First-principles data

compound & space group & system & method & remark & formation energy [eV] \\
\hline
BaCeN2 & P63/mmc & neutral Ce vacancy, 32-atom cell, from the pure elements & MACE-MPA-0 (machine-learned potential) & - & 8.28 \\
In3Al3As5Sb & P3m1 & neutral Al vacancy (next to 1 As and 3 Sb), 36-atom cell, from the pure elements & r²SCAN & doubtful & 2.88 \\
Sn$_{3}$Ge$_{7}$Si$_{2}$ & C2, No. 5 & neutral Sn vacancy defect (next to 3 Ge and 1 Sn), 36-atom cell, μ$_{i}$ = μ$_{i}$(pure element) & HSE06 & doubtful: it includes the strain energy of another functional's geometry & 1.72 \\
PbN3Cl & P2_1/m & point defect V_N (q = 0) (site 1 of 3), 40-atom supercell, elemental reference states & LDA & doubtful: it includes the strain energy of another functional's geometry & 0.86 \\
MgCd$_{3}$Zn$_{2}$O$_{6}$ & Pm, No. 6 & neutral Zn-on-Cd antisite defect (site 2 of 3), 24-atom cell, μ$_{i}$ = μ$_{i}$(pure element) & r2SCAN+D4 & - & -0.97 \\
In$_{3}$Ga$_{3}$PSb$_{5}$ & Cm, No. 8 & neutral P-on-Sb antisite defect (site 4 of 5), 36-atom cell, μ$_{i}$ = μ$_{i}$(pure element) & TM & doubtful: it includes the strain energy of another functional's geometry & -0.18 \\
IrInO4 & I41md & neutral Ir vacancy, 24-atom cell, from the pure elements & TM & doubtful: it includes the strain energy of another functional's geometry & 5.69 \\
ordered PbSe$_{0.375}$Te$_{0.625}$ & P$\bar{4}$m2, No. 115 & neutral Se vacancy defect (site 1 of 2), 32-atom cell, μ$_{i}$ = μ$_{i}$(pure element) & rVV10 & doubtful: it includes the strain energy of another functional's geometry & 2.36 \\
Hf$_{2}$GaC & R$\bar{3}$m, No. 166 & neutral C vacancy defect, 28-atom cell, μ$_{i}$ = μ$_{i}$(pure element) & PBEsol & - & 3.20 \\
ordered Ga$_{0.25}$Al$_{0.75}$N & I$\bar{4}$2m, No. 121 & neutral Al vacancy defect (site 1 of 2), 40-atom cell, μ$_{i}$ = μ$_{i}$(pure element) & r²SCAN & - & 9.43 \\
CdZn6S7 & C2 & neutral S vacancy (site 1 of 4), 28-atom cell, from the pure elements & PBEsol & - & 3.20 \\
RuCoGaSi & F$\bar{4}$3m, No. 216 & neutral Ga-on-Si antisite defect, 32-atom cell, μ$_{i}$ = μ$_{i}$(pure element) & PBEsol & - & 0.18 \\
TiS$_{2}$I$_{2}$ & C2/m, No. 12 & neutral Ti-on-I antisite defect, 30-atom cell, μ$_{i}$ = μ$_{i}$(pure element) & r2SCAN+D3(BJ) & doubtful & 1.35 \\
Sc4Ru3Pd & P4/mmm & neutral Ru vacancy (site 3 of 3), 32-atom cell, from the pure elements & HSE06 & doubtful: it includes the strain energy of another functional's geometry & 1.87 \\
NbW$_{3}$Se$_{6}$Te$_{2}$ & Pm, No. 6 & neutral Li in an interstitial position, 24-atom cell, μ$_{i}$ = μ$_{i}$(pure element) & r²SCAN & doubtful: it includes the strain energy of another functional's geometry & -1.15 \\
Cu$_{2}$Ni$_{3}$Ge$_{2}$ & R$\bar{3}$m, No. 166 & neutral H in an interstitial position, 28-atom cell, μ$_{i}$ = μ$_{i}$(pure element) & LDA & doubtful: it includes the strain energy of another functional's geometry & -0.05 \\
In4Al3As4Sb3 & Imm2 & neutral As vacancy (site 4 of 4), 28-atom cell, from the pure elements & PET-MAD-S 1.6+D3(BJ) (machine-learned potential) & - & 2.73 \\
In$_{7}$AlP$_{4}$As$_{4}$ & Pm, No. 6 & neutral In vacancy defect (site 5 of 7), 32-atom cell, μ$_{i}$ = μ$_{i}$(pure element) & PBEsol & - & 3.41 \\
VNiGa & P6$_{3}$/mmc, No. 194 & neutral vanadium-on-Ga antisite defect, 36-atom cell, μ$_{i}$ = μ$_{i}$(pure element) & r2SCAN+rVV10 & doubtful & -0.68 \\
RbLaTl2I6 & R3 & neutral Tl vacancy (site 2 of 2), 30-atom cell, from the pure elements & r²SCAN & - & 2.31 \\
ordered PbS$_{0.875}$Se$_{0.125}$ & Cmmm, No. 65 & neutral Pb-on-S antisite defect (site 1 of 3), 32-atom cell, μ$_{i}$ = μ$_{i}$(pure element) & r²SCAN & doubtful: it includes the strain energy of another functional's geometry & 3.44 \\
In$_{5}$GaP$_{3}$As$_{3}$ & Cm, No. 8 & neutral In vacancy defect (site 5 of 5), 36-atom cell, μ$_{i}$ = μ$_{i}$(pure element) & SevenNet-l3i5 (machine-learned potential) & - & 2.29 \\
Hf6RuIn2 & P-62m & neutral Ru-on-Hf antisite (13-fold site), 27-atom cell, from the pure elements & r²SCAN & - & 0.47 \\
NbMo$_{5}$ & C2/m, No. 12 & neutral Mo-on-Nb antisite defect, Nb-rich case, periodic cell with 36 atoms & PET-MAD-S 1.6 (machine-learned potential) & - & 0.28 \\
WIr$_{2}$Rh & Amm2, No. 38 & neutral W vacancy defect (site 2 of 2), 32-atom cell, μ$_{i}$ = μ$_{i}$(pure element) & vdW-DF-C09 & doubtful: it includes the strain energy of another functional's geometry & 3.35 \\
LaCu7O12 & Im-3 & neutral La-on-Cu antisite (6-fold site), 40-atom cell, from the pure elements & PBEsol & - & -4.27 \\
In$_{2}$Al$_{3}$P$_{2}$As$_{3}$ & Cm, No. 8 & neutral Al-on-P antisite defect (next to 4 Al), 30-atom cell, μ$_{i}$ = μ$_{i}$(pure element) & mBEEF & doubtful: it includes the strain energy of another functional's geometry & 3.97 \\
In$_{3}$GaS$_{4}$Te$_{2}$ & Cm, No. 8 & neutral interstitial S, 30-atom cell, μ$_{i}$ = μ$_{i}$(pure element) & AM05 & doubtful: it includes the strain energy of another functional's geometry & -0.09 \\
ZnGa$_{2}$S$_{2}$Te$_{2}$ & P1, No. 1 & neutral Zn vacancy defect, 35-atom cell, μ$_{i}$ = μ$_{i}$(pure element) & r²SCAN & - & 2.41 \\
HSbS$_{2}$ & P$\bar{1}$, No. 2 & neutral interstitial Sb, 32-atom cell, μ$_{i}$ = μ$_{i}$(pure element) & r2SCAN+D3(BJ) & - & 1.87 \\
Ca$_{3}$Al$_{4}$Sn$_{2}$ & P31m, No. 157 & neutral Ca-on-Sn antisite defect, 54-atom cell, μ$_{i}$ = μ$_{i}$(pure element) & r2SCAN+D3(BJ)-ATM & - & 2.67 \\
CaCu$_{6}$Sb$_{4}$ & P3, No. 143 & neutral Cu vacancy defect (10-fold site), 33-atom cell, μ$_{i}$ = μ$_{i}$(pure element) & LDA & doubtful: it includes the strain energy of another functional's geometry & 0.34 \\